Simulation summary

1T-niobium ditelluride, at 1 GPa by HSE06+D3(BJ) -> lowest ω_opt(Γ) (< 0 if imaginary) 124.4 cm^-1
HfNb3CN3 (space group Amm2) by HISS -> DOS within ~0.2 eV of EF 0.217 states/eV per atom